Calculated properties

We ran r2SCAN ΔSCF on r2SCAN+rVV10 geometries on a surface Hf atom (bonded to 6 O, and to C of the adsorbate; 1.4 Å below the adsorbate-free surface's top heavy atom) beside intact adsorbed Pt(MeCp)Me3 on bare monoclinic HfO2(-111) (coverage 0.76 per nm²) (remark: its lab check passed, but had no case like this; its calibration, in a metal, may not carry over; less sure for a transition metal in a compound) and found that its Hf 4f7/2 binding energy (referenced to the vacuum level of the adsorbate-free surface, calibrated to one measured line) is 21.65 eV.